First-principles data

Within detailed balance with unit sticking on RPBE//rev-vdW-DF2, SiH3OC(CH3)(CHC(CH3)(O)) adsorbed on Mo(110) (remark: the same calculation in rev-vdW-DF2 missed its lab check on binding energies; a lower, chelated state may have been missed; some starts fell apart, so it may be short-lived) is found to have a log10 of the desorption rate constant in s⁻¹ (200 °C) of -5.6, a log10 of the desorption rate constant in s⁻¹ (300 °C) of -1.1 and a log10 of the desorption rate constant in s⁻¹ (400 °C) of 2.0. Within harmonic transition-state theory on r²SCAN+rVV10//rev-vdW-DF2, the reaction Ru(CH2CHCHCH2)(PhEt)* + O* → Ru(cyclo[C(CH2CH2)CHCHCHCHCH])(CH2CHCHCH2)* + OH* on Ru(10-15) (PhEt: ethylbenzene) (remark: the same calculation in rev-vdW-DF2 missed its lab check on barriers; a bond is so stretched that an adsorbate may be little more than its pieces; only an estimate, as no saddle converged; further bonds break past the saddle) is found to have a log10 of the backward rate constant in s⁻¹ (300 °C, per site at unit coverages) of -12.0. A vacancy of As next to a vacancy of Ga in zinc-blende GaAs in F-43m (in its lowest form at each charge) was studied in DFT (r2SCAN), where its relaxation volume (charge -2, Fermi level at the valence band top) equals -24.9 Å³, its relaxation volume (charge -2, Fermi level at the conduction band bottom) equals -60.4 Å³, its slope of the formation energy with tensile biaxial strain in the (001) plane (charge -2, Fermi level at the valence band top, minimum over orientations) equals 97 meV/%, its slope of the formation energy with tensile biaxial strain in the (001) plane (charge -2, Fermi level at the valence band top, maximum over orientations) equals 193 meV/%, its slope of the formation energy with tensile strain under uniaxial stress along [110] (charge -2, Fermi level at the valence band top, minimum over orientations) equals 42 meV/% and its slope of the formation energy with tensile strain under uniaxial stress along [110] (charge -2, Fermi level at the valence band top, maximum over orientations) equals 145 meV/%. Within r²SCAN+rVV10, the reaction Si-O + H2O → Si-OH + H-O of one molecule with one Si-O bond in glassy SiO_x at x = 1.5 (Si44O66 structural model) (single bond of length 1.64 Å chosen for a low saddle-point energy, nearest neighbours 3 O and 1 Si for the attacked Si and 2 Si for the leaving O, angle at the latter 141°) (remark: not checked against measurements; the glass is a bond-switching model) is found to have an energy of the molecule beside the bond before it reacts (relative to the free gas and the empty glass) of -0.47 eV. the Xe + W system (two neutral atoms in free space) (state: lowest found, energy reference: free atoms) was studied in scalar-relativistic ωB97M-V (remark: not checked against measurements; lacks spin-orbit coupling, which matters here), where its interaction energy (1.2 Å apart) equals 141.7 eV, its interaction energy (1.3 Å apart) equals 96.96 eV, its interaction energy (1.4 Å apart) equals 66.20 eV, its interaction energy (1.5 Å apart) equals 44.86 eV, its interaction energy (1.6 Å apart) equals 30.39 eV and its interaction energy (1.8 Å apart) equals 13.93 eV. Within r²SCAN+rVV10, SiMe4 adsorbed on hydroxylated monoclinic HfO2(-111), with 2.3 terminal OH, 2.3 bridging OH and 2.3 H2O per nm² (not dissociated, surface concentration 0.76E14 cm-2) is found to have a net Bader charge on the adsorbate of 0.02 e and a vacuum level shift on adsorption of -0.19 eV. the gas-phase reaction GaMe2(OEt) → GaHMe2 + MeCHO was studied in ωB97M-V//PBE0-D3(BJ) (remark: not checked against measurements), where its reaction enthalpy at 298 K equals 129.6 kJ/mol, its Gibbs energy of reaction at 298 K and 1 bar equals 81 kJ/mol, its Gibbs energy of reaction at 500 K and 1 bar equals 46 kJ/mol and its Gibbs energy of reaction at 700 K and 1 bar equals 12 kJ/mol. the dissociation step *CHCHCHC(C)C → *CHCHCH + *CCC on the (111) facet of NiSi terminated by both Ni and Si was studied in rev-vdW-DF2 (remark: this method missed its lab check), where its activation barrier from the adsorbed reactant equals 0.85 eV. the reaction Mo(s) + MoCl4(g) → 2 MoCl2(s) was studied in rev-vdW-DF2 (remark: this method missed its lab check, putting depositions too far uphill), where its electronic reaction energy equals -2.56 eV, its reaction free energy with each gas at 1 bar (200 °C) equals -1.34 eV, its reaction free energy with each gas at 1 bar (300 °C) equals -1.11 eV and its reaction free energy with each gas at 1 bar (400 °C) equals -0.87 eV. B-doped wurtzite Al0.67Sc0.33N with B on 16.7% of cation sites (biaxially strained (-1%) (0001) film, single Al24Sc16B8N48 SQS, coherent polarization reversal through the layered hexagonal phase) was studied in DFT (LDA), where its spontaneous polarization (half the charge switched along c) equals 106.3 μC/cm². the dissociation of AuH⁺ in vacuum into a neutral gold atom and a singly charged hydrogen cation was studied in ωB97M-V//ωB97X-D3(BJ) (remark: not checked against measurements), where its dissociation energy at 0 K equals 6.47 eV. Within ωB97M-V/C-PCM//B3LYP-D4, the aqueous oxidation of the Si-Si bond of SiF-Si across the dimer of a nine-atom cage cut from Si(100) and capped with H (a cluster model of silicon) by H2O2 (3 further explicit waters, etchant at 1 mol/L, multistep oxidation) (remark: this method missed its lab check; in ωB97M-V/SMD it lies below a neighboring minimum, so is no barrier from that side) is found to have a Gibbs energy of the first transition state relative to the separated reactants (Si-O forms and H transfer, 25 °C) of 67.9 kJ/mol. Within r²SCAN+rVV10, one CH4 molecule in carbon-bridged OSG (SiCOH) with bridging CH2:O = 1:3 (model Si32C16O48H32) (single-cell bottleneck, center-to-nearest-atom distance 1.63 Å in the pristine glass, closest gas–glass approach 1.97 Å between H and H) (remark: the glass is a bond-switching model; one of the path's saddles is unconfirmed, so the barrier may be too low) is found to have a length of the hop over the barrier of 4.6 Å, a largest net move of an atom of the glass in the hop over the barrier of 0.3 Å, a barrier of that single hop from its shallower side (at coarser settings) of 0.12 eV and a barrier of that single hop from its deeper side (at coarser settings) of 0.65 eV. wurtzite AlN with Ca on 4.17% of the cation sites and V on 2.08% of the cation sites (stress-free, one quasi-random Al45Ca2VN48 cell) was studied in DFT (LDA), where its longitudinal sound speed along c at open circuit equals 10.40 km/s. An ordered monolayer of the alkyne C20H38 (R-C≡CH → RCC* + ½ H2, R = octadecyl) on (111) face of bare gold (3.92 × 10¹⁴ molecules/cm², 2 per cell) was studied in rev-vdW-DF2 (remark: not checked against measurements; without the herringbone reconstruction), where its reaction energy per molecule (from the uncoated surface and the gas, negative if favourable) equals -1.26 eV, its reaction energy per area (from the uncoated surface and the gas, negative if favourable) equals -4.9 eV/nm² and its work function of the uncoated surface equals 5.49 eV. SrAu3In3 in Pmmn (r2SCAN structure, axes a < b < c) was studied in r²SCAN + Boltzmann transport with a constant mean free path (remark: not checked against measurements), where its transverse orbital magnetoresistance Δρ/ρ (averaged over three axes, with field times mean free path at 100 T nm) equals 4.3 %, its transverse orbital magnetoresistance Δρ/ρ (averaged over three axes, with field times mean free path at 1000 T nm) equals 78 %, its longitudinal orbital magnetoresistance Δρ/ρ (averaged over three axes, with field times mean free path at 100 T nm) equals 2.8 % and its longitudinal orbital magnetoresistance Δρ/ρ (averaged over three axes, with field times mean free path at 1000 T nm) equals 31 %.